Relaxed structures from a DFT study of As on Si's site next to Mg on Si's site in SiC (P63mc)

They can include metastable forms and reference structures, such as a clean host or a free molecule. Learned potentials proposed many of the starting structures, and made any amorphous part.

A periodic cell (AsC200MgSi198, charge -1), relaxed in r2SCAN:
400
Lattice="15.3893 0 0 -7.6947 13.3275 0 0 0 20.1545" pbc="T T T"
Si 0 0.001 0
Si 3.078 0.001 0
Si 6.155 0.001 0
Si 9.234 0.001 -0.001
Si 12.31 0.001 -0.001
Si -1.54 2.667 0.001
Si 1.539 2.666 0
Si 4.617 2.666 0
Si 7.695 2.666 0.001
Si 10.772 2.666 0
Si -3.078 5.331 0
Si -0.001 5.331 -0.001
Si 3.077 5.331 -0.002
Si 6.156 5.331 -0.001
Si 9.234 5.331 0
Si -4.617 7.996 0.001
Si -1.539 7.996 -0.001
Si 1.538 7.996 -0.002
Si 7.695 7.996 -0.001
Si -6.155 10.663 0
Si -3.078 10.662 0
Si 0 10.662 -0.002
Si 3.077 10.663 -0.002
Si 6.155 10.662 -0.002
C -0.001 0 1.888
C 3.078 0.001 1.887
C 6.156 0 1.888
C 9.234 0.001 1.887
C 12.31 0.001 1.887
C -1.54 2.667 1.889
C 1.539 2.667 1.887
C 4.617 2.666 1.888
C 7.695 2.666 1.889
C 10.772 2.666 1.889
C -3.078 5.331 1.889
C -0.001 5.332 1.887
C 3.077 5.333 1.885
C 6.156 5.332 1.887
C 9.233 5.331 1.889
C -4.617 7.996 1.889
C -1.539 7.996 1.887
C 1.539 7.997 1.887
C 4.616 7.997 1.886
C 7.694 7.996 1.887
C -6.156 10.662 1.888
C -3.078 10.662 1.888
C 0.001 10.662 1.885
C 3.077 10.662 1.886
C 6.154 10.662 1.885
Si 0 1.778 2.519
Si 3.078 1.777 2.521
Si 6.156 1.778 2.52
Si 9.233 1.777 2.521
Si 12.311 1.778 2.52
Si -1.539 4.443 2.52
Si 1.539 4.444 2.517
Si 4.616 4.444 2.517
Si 7.694 4.442 2.52
Si 10.772 4.443 2.521
Si -3.077 7.108 2.52
Si 0 7.108 2.519
Si 3.077 7.108 2.518
Si 6.154 7.108 2.518
Si 9.233 7.108 2.519
Si -4.617 9.774 2.519
Si -1.538 9.774 2.517
Si 1.538 9.774 2.518
Si 4.615 9.774 2.517
Si 7.693 9.774 2.516
Si -6.154 12.441 2.521
Si -3.079 12.441 2.521
Si 0.001 12.439 2.517
Si 3.077 12.439 2.519
Si 6.154 12.439 2.516
C -0.001 1.779 4.41
C 3.077 1.778 4.412
C 6.156 1.778 4.411
C 9.233 1.777 4.415
C 12.311 1.777 4.415
C -1.539 4.443 4.415
C 1.539 4.447 4.407
C 4.616 4.447 4.407
C 7.694 4.443 4.415
C 10.772 4.443 4.416
C -3.077 7.108 4.414
C 0 7.109 4.412
C 3.077 7.11 4.412
C 6.154 7.108 4.411
C 9.233 7.108 4.414
C -4.617 9.773 4.412
C -1.536 9.772 4.408
C 1.539 9.773 4.412
C 4.614 9.773 4.411
C 7.691 9.772 4.408
C -6.155 12.44 4.413
C -3.079 12.44 4.412
C 0.003 12.437 4.407
C 3.077 12.439 4.412
C 6.152 12.438 4.406
Si 9.233 -0.001 5.038
Si 12.31 -0.001 5.037
Si 15.386 0 5.031
Si -1.537 2.665 5.041
Si 1.54 2.67 5.036
Si 4.615 2.67 5.036
Si 7.692 2.664 5.042
Si 10.772 2.664 5.04
Si -3.077 5.331 5.039
Si 0.002 5.332 5.038
Si 3.077 5.332 5.037
Si 6.153 5.331 5.037
Si 9.232 5.33 5.039
Si -4.616 7.998 5.036
Si -1.537 7.998 5.037
Si 1.539 7.997 5.038
Si 4.615 7.997 5.036
Si 7.691 7.996 5.032
Si -3.073 10.663 5.033
Si 0.001 10.663 5.037
Si 3.076 10.662 5.037
Si 6.152 10.662 5.031
Si 9.23 10.663 5.029
Si -1.536 13.326 5.036
Si 3.079 0.004 5.057
C 3.078 0.004 6.942
C 9.236 -0.001 6.924
C 12.308 -0.001 6.924
C -1.538 2.666 6.929
C 1.539 2.678 6.908
C 4.616 2.679 6.907
C 7.693 2.665 6.929
C 10.772 2.665 6.928
C -3.077 5.331 6.927
C 0 5.334 6.924
C 3.077 5.335 6.924
C 6.155 5.334 6.923
C 9.233 5.331 6.928
C -4.616 7.996 6.927
C -1.538 7.996 6.924
C 1.539 7.997 6.925
C 4.616 7.997 6.925
C 7.69 7.993 6.922
C -3.069 10.658 6.91
C 0.002 10.661 6.924
C 3.077 10.662 6.925
C 6.15 10.66 6.922
C 9.223 10.657 6.914
C -1.528 13.322 6.908
C 7.683 13.325 6.906
Si 9.229 8.879 7.534
Si -4.613 11.537 7.544
Si 7.69 11.558 7.525
Si 1.517 0.905 7.572
Si 4.643 0.906 7.573
Si 7.694 0.884 7.564
Si 10.771 0.887 7.559
Si 13.848 0.887 7.561
Si 0.005 3.557 7.563
Si 3.078 3.55 7.555
Si 6.151 3.555 7.563
Si 9.231 3.551 7.56
Si 12.313 3.552 7.559
Si -1.536 6.221 7.558
Si 1.539 6.219 7.558
Si 4.615 6.218 7.557
Si 7.691 6.217 7.555
Si 10.773 6.217 7.556
Si -3.072 8.888 7.56
Si 0 8.886 7.557
Si 3.076 8.885 7.556
Si 6.152 8.885 7.554
Si -1.54 11.556 7.553
Si 1.537 11.552 7.557
Si 4.613 11.552 7.554
C 1.37 0.987 9.381
C 4.795 0.992 9.378
C 3.079 3.555 9.448
C 9.212 8.825 9.446
C -4.589 11.38 9.374
C -1.54 11.552 9.448
C 7.667 11.567 9.437
C 7.733 0.884 9.457
C 10.773 0.888 9.453
C 13.811 0.884 9.455
C -0.015 3.588 9.456
C 6.172 3.59 9.456
C 9.237 3.555 9.454
C 12.308 3.555 9.454
C -1.539 6.22 9.453
C 1.54 6.223 9.453
C 4.616 6.223 9.453
C 7.696 6.219 9.452
C 10.772 6.214 9.453
C -3.056 8.857 9.457
C 0.003 8.885 9.453
C 3.077 8.886 9.453
C 6.152 8.884 9.453
C 1.541 11.549 9.453
C 4.613 11.55 9.452
Mg 3.09 0.038 10.054
Si 6.16 0.027 10.06
Si 9.243 0.002 10.077
Si 12.299 0.003 10.078
Si -0.005 0.053 10.066
Si -1.538 2.669 10.072
Si 1.521 2.661 10.059
Si 4.639 2.66 10.058
Si 7.693 2.664 10.072
Si 10.772 2.664 10.075
Si -3.074 5.328 10.075
Si -0.004 5.339 10.077
Si 3.077 5.322 10.073
Si 6.158 5.336 10.077
Si 9.233 5.327 10.076
Si -4.594 7.979 10.079
Si -1.53 7.986 10.078
Si 1.539 7.996 10.076
Si 4.61 7.993 10.076
Si 7.67 7.972 10.083
Si -3.069 10.641 10.071
As -6.137 10.654 10.067
Si -0.005 10.667 10.073
Si 3.073 10.661 10.076
Si 6.136 10.657 10.08
C -0.001 0 11.967
C 6.156 0 11.966
C -1.539 2.665 11.966
C 1.54 2.666 11.966
C 4.617 2.667 11.965
C 7.695 2.665 11.966
C 10.772 2.665 11.966
C -3.077 5.331 11.966
C 0.001 5.334 11.969
C 3.078 5.331 11.966
C 6.156 5.335 11.969
C 9.233 5.331 11.966
C -4.616 7.996 11.968
C -1.535 7.995 11.969
C 1.539 7.997 11.967
C 4.616 7.997 11.967
C 7.691 7.995 11.97
C -6.155 10.662 12.006
C -3.077 10.662 11.968
C 0 10.663 11.966
C 3.077 10.662 11.967
C 6.155 10.662 11.967
C 1.542 13.326 11.969
C 4.614 13.325 11.969
C 3.079 0.001 12.148
Si 0.008 1.779 12.594
Si 3.08 1.761 12.61
Si 6.148 1.774 12.592
Si 9.231 1.776 12.594
Si 12.313 1.777 12.594
Si -1.536 4.441 12.594
Si 1.54 4.435 12.592
Si 4.615 4.433 12.592
Si 7.692 4.439 12.594
Si 10.773 4.441 12.595
Si -3.073 7.106 12.597
Si 0.002 7.107 12.599
Si 3.076 7.104 12.595
Si 6.15 7.104 12.601
Si 9.234 7.105 12.598
Si -4.594 9.769 12.61
Si -1.54 9.776 12.596
Si 1.536 9.775 12.595
Si 4.613 9.773 12.597
Si 7.68 9.766 12.609
Si -0.007 12.444 12.593
Si 3.076 12.44 12.599
Si 6.16 12.447 12.596
Si -6.136 12.477 12.626
Si -3.093 12.454 12.613
C 0.002 1.776 14.497
C 3.078 1.799 14.519
C 6.154 1.776 14.496
C 9.233 1.777 14.493
C 12.312 1.777 14.493
C -1.539 4.443 14.493
C 1.538 4.446 14.494
C 4.618 4.446 14.494
C 7.695 4.443 14.493
C 10.773 4.443 14.492
C -3.078 7.108 14.494
C 0.001 7.109 14.495
C 3.078 7.109 14.493
C 6.155 7.109 14.496
C 9.234 7.108 14.494
C -4.617 9.775 14.501
C -1.537 9.771 14.495
C 1.539 9.774 14.493
C 4.616 9.774 14.493
C 7.693 9.771 14.497
C -6.176 12.428 14.524
C -3.058 12.428 14.521
C 0.003 12.439 14.494
C 3.078 12.439 14.495
C 6.152 12.439 14.495
Si 3.081 0.003 15.102
Si 9.233 0 15.114
Si 12.31 0 15.115
Si 15.385 -0.001 15.125
Si -1.536 2.664 15.114
Si 1.542 2.669 15.122
Si 4.615 2.669 15.122
Si 7.691 2.663 15.114
Si 10.772 2.665 15.113
Si -3.077 5.33 15.114
Si 0.001 5.331 15.114
Si 3.078 5.33 15.113
Si 6.154 5.329 15.115
Si 9.233 5.329 15.114
Si -4.616 7.997 15.118
Si -1.537 7.997 15.115
Si 1.539 7.997 15.114
Si 4.615 7.996 15.115
Si 7.694 7.994 15.118
Si -3.07 10.665 15.126
Si 0 10.664 15.114
Si 3.076 10.663 15.115
Si 6.153 10.665 15.117
Si 9.23 10.664 15.128
Si -1.536 13.325 15.122
C 3.078 0 17.005
C 6.16 0.002 17.013
C 9.234 0.001 17.006
C 12.311 0.001 17.006
C 15.385 0.002 17.014
C -1.54 2.666 17.006
C 1.535 2.668 17.013
C 4.62 2.668 17.013
C 7.696 2.666 17.006
C 10.772 2.666 17.004
C -3.078 5.331 17.005
C -0.001 5.331 17.006
C 3.078 5.331 17.005
C 6.156 5.331 17.006
C 9.234 5.331 17.005
C -4.617 7.995 17.007
C -1.539 7.996 17.006
C 1.539 7.997 17.005
C 4.616 7.997 17.005
C 7.695 7.996 17.007
C -3.078 10.658 17.014
C 0 10.662 17.006
C 3.078 10.662 17.005
C 6.156 10.662 17.006
C 9.233 10.658 17.015
Si 1.54 0.889 17.636
Si 4.616 0.889 17.635
Si 7.695 0.89 17.638
Si 10.772 0.889 17.634
Si 13.849 0.89 17.639
Si -0.001 3.554 17.638
Si 3.078 3.553 17.636
Si 6.157 3.554 17.638
Si 9.233 3.554 17.635
Si 12.311 3.554 17.635
Si -1.539 6.219 17.635
Si 1.539 6.219 17.634
Si 4.617 6.219 17.634
Si 7.694 6.219 17.635
Si 10.773 6.219 17.635
Si -3.078 8.884 17.639
Si 0 8.885 17.634
Si 3.077 8.885 17.634
Si 6.155 8.885 17.635
Si 9.234 8.884 17.64
Si -4.616 11.553 17.637
Si -1.539 11.552 17.637
Si 1.538 11.552 17.634
Si 4.616 11.552 17.635
Si 7.695 11.552 17.638
C 1.539 0.889 19.532
C 4.617 0.889 19.532
C 7.696 0.89 19.533
C 10.772 0.89 19.53
C 13.849 0.89 19.534
C -0.002 3.555 19.533
C 3.078 3.555 19.532
C 6.157 3.555 19.533
C 9.234 3.555 19.531
C 12.311 3.555 19.531
C -1.54 6.219 19.53
C 1.538 6.22 19.53
C 4.617 6.22 19.53
C 7.695 6.219 19.531
C 10.772 6.219 19.531
C -3.078 8.884 19.534
C 0 8.885 19.53
C 3.078 8.885 19.53
C 6.156 8.885 19.53
C 9.234 8.884 19.534
C -4.617 11.551 19.533
C -1.539 11.551 19.533
C 1.539 11.551 19.53
C 4.616 11.551 19.53
C 7.694 11.551 19.533
Si 4.616 7.996 20.152
